DFT results

amorphous HfO2 with 6.7 OH per nm², reaction [C6H5N]H* + ZnEt2 → [C6H5N]ZnEt* + C2H6 (ZnEt2 = diethylzinc) at a full inhibitor layer of aniline (bound by aniline + OH* → C6H6N* + H2O; 4.2 per nm²), 1.19 nm² cell
functional: r2SCAN+rVV10
remark: one patch of a glass that a learned potential made
q_Bader of the reacting N atom at the transition state: -1.42 e
q_Bader of the reacting H atom at the transition state: 0.32 e
q_Bader of the reacting Zn atom at the transition state: 0.93 e
q_Bader of the reacting C atom at the transition state: -0.40 e

clean TiN(100), reaction Co(CO)3(NO) → O* + C3CoNO3*, lateral cell area: 1.16 nm²
functional: r2SCAN+rVV10
remark: its electronic state is in doubt; other bonds change too
q_Bader of the reacting N atom at the transition state: -0.79 e
q_Bader of the reacting O atom at the transition state: -0.79 e

NH₂-terminated α-cristobalite SiO₂(101) (4.9 NH₂/nm²), reaction N-H* + Hf(MeCp)2Me(OMe) → N-Hf(MeCp)2Me* + MeOH (Hf(MeCp)2Me(OMe) = methoxo(methyl)bis(methylcyclopentadienyl)hafnium), lateral cell area: 1.63 nm²
functional: r2SCAN+rVV10
remark: the slab has a lower form; the surface is metastable, as it has a lower form
q_Bader of the reacting N atom at the transition state: -1.75 e
q_Bader of the reacting H atom at the transition state: 0.60 e
q_Bader of the reacting Hf atom at the transition state: 2.25 e
q_Bader of the reacting O atom at the transition state: -1.23 e